HSE06 hybrid DFT predicts that Zr3HfY3LaO14 [R-3m, no. 166] (remark: doubtful: it includes the strain energy of another functional's geometry) has an energy of mixing from LaY3Hf4O14 and LaY3Zr4O14 in the R-3m structure of -0.274 meV/atom.
HSE06 hybrid DFT predicts that LaY3Hf3ZrO14 [R-3m] (remark: doubtful: it includes the strain energy of another functional's geometry) has an energy of mixing from LaY3Hf4O14 and LaY3Zr4O14 in the R-3m structure of 0.626 meV/atom.